First-principles data

Within PET-MAD-S 1.6 (machine-learned potential), YAg2In2 (space group I4/mmm) is found to have a cell volume per atom of 22.9 Å^3/atom.